First-principles data

Formula	Case	Method	Remark	¹⁷O C_Q [MHz]
a-InGaZnO4 cooled at a rate of 270 × 10¹² K/s	O atom (bonded to 2 Ga and 1 Zn; 2.99 Å from the defect) at an O vacancy (charge 0; the missing O was bonded to 1 In, 2 Ga and 1 Zn; nearest metals Ga at 1.5 Å, Zn at 1.7 Å, Ga at 2.4 Å, In at 2.5 Å and In at 3.5 Å)	HSE06 on r2SCAN geometries	such values missed their lab check; a learned potential made the glass; the sign means little, as η is near 1	5.52